First-principles data

Task: estimate the r2SCAN+rVV10 result for Mo substituting for Ti in ZrTi2V3C6 (C2/m) (1 in 4) (remark: doubtful: it includes the strain energy of another functional's geometry).
Answer: substitutional energy 2.0 eV

Q: What does HSE06+D3(BJ) give for a vanadium substitutional on Nb in trigonal NbW2S3Se3 (P3m1) (1 out of 4)?
A: The density of states N(E) averaged over approximately E_F ± 0.4 eV is 0.077 states/eV per atom, the spin polarisation near the Fermi level is -58.92 %, the net spin magnetisation per cell is 3.719 μB and the largest on-site spin moment is 1.503 μB.

Q: What does HSE06 give for MgZnIn2As2Se2 (Pm)?
A: The calculated E_gap is 1.2 eV.

Task: estimate the optB88-vdW result for an Al substitutional on Cr (Al_Cr) in AlB2-type chromium diboride (dopant: Al, 25%).
Answer: density of states N(E) averaged over approximately E_F ± 0.4 eV 0.447 states/eV per atom, spin polarisation near the Fermi level 30.73 %, net spin magnetisation per cell 4.292 μB and largest on-site spin moment 1.479 μB

Q: What does r2SCAN+SOC give for the (100) surface of BaRhPtIn2 (P4/nmm) (9.3 Å film)?
A: The density of states N(E) averaged over approximately E_F ± 0.2 eV is 0.412 states/eV per atom.

Task: estimate the optB86b-vdW result for the monoclinic Pb3SSeTe(100) surface (C2/m) (film thickness 6.5 Å) (remark: doubtful: it includes the strain energy of another functional's geometry).
Answer: E_surf 0.6 J/m2

Q: What does LDA give for Bi at the Al position in NiAs-type AlAs (12.5% Bi)?
A: The density of states N(E) averaged over approximately E_F ± 0.4 eV is 0.251 states/eV per atom.

Q: What does rev-vdW-DF2 give for tetragonal Cd2Hg2ZnS5 (I-4m2)?
A: The calculated smallest direct gap is 0.381 eV.

Q: What does MACE-MPA-0+D3(BJ) (machine-learned potential) give for a Rh substitutional on Hf (Rh_Hf) in CdI2-type hafnium(IV) sulfide (1 out of 9)?
A: The substitutional energy is 4.6 eV.

Q: What does PBEsol+DMFT give for monoclinic FePd4Co4 (C2/m)?
A: The maximum dynamically screened moment of a d shell in the paramagnetic state is 2.805 μB and the max. instantaneous d moment is 2.945 μB.

Task: estimate the r²SCAN result for Ru substituting for Ta in ZnTa2O6 (P42/mnm) (1 in 8).
Answer: lattice constant a 4.725 Å, unit-cell parameter c 9.168 Å, average distance from the dopant site to its 6 nearest neighbors 1.955 Å and relative change in volume per atom -0.825 %

Task: estimate the rVV10 result for a two-dimensional crystal of trigonal Mg2Ga2S2Se3 (P-3m1) (2 monolayers).
Answer: hole conductivity effective mass (directional harmonic mean) 0.351 m₀